Calculations on a C atom (in C12H29N3Ta; bonded to N and 3 C) of the adsorbed product of the step Ta(NtBu)(NEt2)3 → Ta(NtBu)(NEt2)2* + NEt2* on bare (100) face of TiN (coverage 0.86 per nm²) with r²SCAN ΔSCF on r²SCAN+rVV10 geometries (remark: not checked against measurements; the product may have lower forms) yield an initial-state part of the C 1s shift (relative to C bonded to N and 3 C in gaseous Ta(NtBu)(NEt2)3, after adding the adsorbate-free surface's work function) of 0.66 eV.
Calculations on a C atom (bonded to 3 H and C; one of 3 alike) of intact adsorbed tBuCOOH on bare Ru(0001) (coverage 0.99 per nm²) with r²SCAN ΔSCF on r²SCAN+rVV10 geometries (remark: not checked against measurements) yield an initial-state part of the C 1s shift (relative to C bonded to 3 H and C in gaseous tBuCOOH, a mean over 3 such atoms, after adding the adsorbate-free surface's work function) of 1.01 eV.
Calculations on La incorporated on the Zr sublattice complexed with C incorporated on the O sublattice in baddeleyite (ZrO2) (charge -1, on the O site with 4 Zr at 2.15 to 2.27 Å, atom: C with 1 O at 1.54 Å, 3 Zr at 2.10 to 2.37 Å and 1 La at 2.48 Å, part of the defect) with r²SCAN ΔSCF (remark: such values missed their lab check) yield an initial-state part of the C 1s shift (relative to interstitial C at charge +4) of -8.25 eV.
Calculations on a C atom (bonded to 2 O, and to O and Hf of the surface) of intact adsorbed CO2 on clean monoclinic HfO2(001) surface (coverage 0.95 per nm²) with r²SCAN ΔSCF on r²SCAN+rVV10 geometries (remark: not checked against measurements; the surface is metastable, as it has a lower form) yield an initial-state part of the C 1s shift (relative to C bonded to 2 O in gaseous CO2) of 1.15 eV.